[r2SCAN] Ti3Os (Fm-3m): bulk modulus = 179 GPa
[r2SCAN] Pd2Sn3 (P63/mmc): bulk modulus = 100 GPa
[r2SCAN] Ti2Co3Pt3 (Pmmm): bulk modulus = 215 GPa
[r2SCAN+U] TiV3O9 (C2/m): bulk modulus = 139 GPa